| Formula | Symmetry | Method | Remark | E_form [eV/atom] |
|---|---|---|---|---|
| MgSn | Pmmn | DFT (PBEsol) | doubtful: it includes the strain energy of another functional's geometry | -0.11 |
| Li6VBr4Cl4 | I4/mmm | DFT (PBEsol) | doubtful: it includes the strain energy of another functional's geometry | -1.63 |
| TaNb3P2N2 | Pm | DFT (PBEsol) | - | -1.09 |
| Mo4S2Se3Te3 | Pm | rev-vdW-DF2 | - | -0.49 |
| RuNi2Al3 | Cmmm | DFT (PBEsol) | - | -0.69 |
| Cd4Se3S | P-43m | PBEsol+D3(BJ) | - | -0.52 |
| TiCoSi | P-62m | MACE-MPA-0 (machine-learned potential) | - | -0.80 |
| Ga5AlP6 | Cm | DFT (PBEsol) | - | -0.43 |
| Mg2LiNi3In2 | P-4m2 | SevenNet-l3i5 (machine-learned potential) | - | -0.24 |
| In3Ga2Sb5 | C2 | DFT (PBE) | doubtful: it includes the strain energy of another functional's geometry | -0.14 |
| In2GaAl2As5 | R3m | PBEsol+D3(BJ) | doubtful: it includes the strain energy of another functional's geometry | -0.25 |
| Si2C3 | C2/m | DFT-LDA | doubtful: it includes the strain energy of another functional's geometry | 0.57 |